Simulation summary

[r2SCAN+rVV10 with HSE06 band edges] Bi2O2S (110) covered by ZrSe2 (0001) (remark: this method missed its lab check): valence band offset ΔEv (positive if lower in the substrate) = -0.08 eV, conduction band offset ΔEc (positive if lower in the substrate) = -0.45 eV
[GW (G0W0 from r2SCAN)] Ag2HgSnS4 (space group Pmn21): theoretical smallest direct band-gap energy Eg,dir = 1.12 eV, bandgap calculated with spin–orbit coupling (SOC) = 1.11 eV, theoretical min. direct gap (incl. SOC) = 1.11 eV; vs experiment: band gap 1.32 eV (wurtzite-stannite)
[r2SCAN with spin–orbit coupling] beta-potassium ditelluride (space group P6_3/mmc, no. 194), n-type conduction (remark: The undoped crystal's own electrons and holes change the coefficient by 10 μV/K or more up to 10¹⁸ per cm³ at 900 K, and the second set's often at heavier doping and lower temperature too. Those values hang on the gap, and on giving electrons and holes the same relaxation time. r2SCAN usually makes a gap too narrow. HSE06 gives these bands a gap of 1.19 eV): Seebeck coefficient (1e+21 cm⁻³ doping, 900 K) = -95 μV/K
[r2SCAN+U] Mn2PaF11 (space group C2/c): antiferromagnetic ordering temperature = 1.1 K